compound  method  remark  result
a single Pd adatom on bare β-Si3N4(0001)  r²SCAN+rVV10  the surface is metastable, as it has a lower form  minimum adatom–N distance at the TS of the lowest-barrier hop 2.03 Å; height h at the TS of the most favorable hop, above the top atom of the clean surface 0.95 Å; Bader charge at the saddle point for the most favorable hop 0.15 e; absolute Hirshfeld spin moment of the adatom at the saddle point of the easiest hop 0.00 μ_B
a single Nb adatom on bare ZrN(100)  r²SCAN+rVV10  the program warned about an electronic state  shortest distance to an N atom at the most stable adsorption site 1.97 Å; adatom z coordinate at its ground-state site, with the clean surface's topmost atom at z = 0 1.82 Å; Bader charge in the most favourable adsorption site -0.21 e; Hirshfeld spin moment (absolute value) of the adsorbed atom at its global-minimum adsorption site 0.00 μ_B
single Ti adatom on monolayer h-BN under 3% of biaxial tension  r²SCAN+rVV10  -  shortest distance to an N atom at the most stable adsorption site 2.48 Å; adatom z coordinate at its ground-state site, with the clean surface's topmost atom at z = 0 1.99 Å; Bader charge in the most favourable adsorption site 0.43 e; Hirshfeld spin moment (absolute value) of the adsorbed atom at its global-minimum adsorption site 3.17 μ_B
In_1 on clean GaN(10-10)  r²SCAN+rVV10  -  shortest distance to an N atom at the most stable adsorption site 2.30 Å; adatom z coordinate at its ground-state site, with the clean surface's topmost atom at z = 0 2.03 Å; Bader charge in the most favourable adsorption site 0.46 e; Hirshfeld spin moment (absolute value) of the adsorbed atom at its global-minimum adsorption site 0.43 μ_B